DFT results

## Cr3MoO8 (space group Cmmm, no. 65)
r²SCAN results
density of states within about 0.4 eV of the Fermi level: 0.247 states/eV per atom
spin polarisation near the Fermi level: 92.39 %
largest spin moment on one atom: 2.630 μB

## HfNbO8Zr2 (space group P-4m2, no. 115), +0.75% biaxial strain in the (001) plane
PBE results
remark: doubtful: the average over energy may be far from the value at the Fermi level itself, and can even change the other way
density of states within about 0.4 eV of the Fermi level: 0.253 states/eV per atom